Simulation summary

Within r²SCAN, carbon replacing boron in Ta<sub>2</sub>Co<sub>6</sub>B in No. 225 (1 in every 4 substituted) is found to have a DOS within ~0.4 eV of E<sub>F</sub> of 0.480 states/eV per atom, a total spin moment per cell of 3.028 μ_B and a maximum atom-resolved spin moment of 0.323 μ_B.
Within TM, neutral sulfur on the thallium site in Fe<sub>2</sub>TlS<sub>2</sub> in No. 139 (25-atom supercell) is found to have a DOS within ~0.4 eV of E<sub>F</sub> of 0.457 states/eV per atom.
Within OFR2, La<sub>10</sub>Sn<sub>3</sub>Sb<sub>3</sub> in No. 189 is found to have a DOS within ~0.4 eV of E<sub>F</sub> of 1.039 states/eV per atom.
Within GGA-PBEsol, a neutral indium monovacancy in PtInF<sub>6</sub> in No. 2 (32-atom supercell) is found to have a DOS within ~0.4 eV of E<sub>F</sub> of 0.200 states/eV per atom.
Within r²SCAN+SOC, platinum replacing silver in SrAgCuSi<sub>2</sub> in No. 119 (1 in every 5 substituted) is found to have a DOS within ~0.4 eV of E<sub>F</sub> of 0.332 states/eV per atom.
TiRuP in No. 157 was studied in HSE06, where its DOS within ~0.4 eV of E<sub>F</sub> equals 0.388 states/eV per atom.
Antimony replacing tin in SnSi<sub>6</sub>C in No. 156 (1 in every 4 substituted) was studied in MS-PBEl, where its DOS within ~0.4 eV of E<sub>F</sub> equals 0.120 states/eV per atom.
A neutral gallium monovacancy in Ca<sub>2</sub>AuGa in No. 123 (32-atom supercell) was studied in HSE06, where its DOS within ~0.4 eV of E<sub>F</sub> equals 0.483 states/eV per atom.
Within r²SCAN, the neutral oxygen interstitial in PdSn<sub>2</sub> in No. 225 (24-atom supercell) is found to have a DOS within ~0.4 eV of E<sub>F</sub> of 0.353 states/eV per atom.
Within r²SCAN, AgCu<sub>5</sub>Zn<sub>4</sub> in No. 123 (remark: doubtful) is found to have a DOS within ~0.4 eV of E<sub>F</sub> of 0.227 states/eV per atom.
Titanium replacing vanadium in Ta<sub>2</sub>V<sub>3</sub>Co in No. 166 (1 in every 12 substituted) was studied in r²SCAN+rVV10, where its DOS within ~0.4 eV of E<sub>F</sub> equals 0.990 states/eV per atom.
Sn substituting for As in Sc3As2Se in C2/m (1 in 10) was studied in r²SCAN+D3(BJ), where its DOS within ~0.4 eV of E<sub>F</sub> equals 0.280 states/eV per atom.
Zinc replacing platinum in RuRh<sub>2</sub>Pt in No. 139 (12.5% Zn doping) was studied in BEEF-vdW, where its DOS within ~0.4 eV of E<sub>F</sub> equals 1.257 states/eV per atom.
Within GGA-PBEsol, ScCo<sub>4</sub>Sb<sub>2</sub> in No. 136 is found to have a DOS within ~0.4 eV of E<sub>F</sub> of 1.209 states/eV per atom, a DOS spin polarization near E<sub>F</sub> of -22.97 % and a maximum atom-resolved spin moment of 0.765 μ_B.
Within r²SCAN, VNiSi in No. 156 is found to have a DOS within ~0.4 eV of E<sub>F</sub> of 0.571 states/eV per atom, a DOS spin polarization near E<sub>F</sub> of 3.68 % and a maximum atom-resolved spin moment of 1.026 μ_B.
Within HSE06, NbIrNi<sub>4</sub> in No. 216 is found to have a DOS within ~0.4 eV of E<sub>F</sub> of 0.649 states/eV per atom.